Computed values

## Na2PtH4 [I4/mmm]
r2SCANh results
net magnetization: 0.00 Bohr magnetons per atom

## lithium iron fluoride (LiFeF3) [Fddd]
r2SCAN+U results
net magnetization: 0.00 Bohr magnetons per atom

## cesium sodium iron arsenide (Cs2NaFeAs2) [Ibam]
DFT (r2SCAN) results
net magnetization: 0.00 Bohr magnetons per atom

## chromium thorium osmium oxide (CrThOsO6) [P312]
r2SCAN+U results
net magnetization: 0.00 Bohr magnetons per atom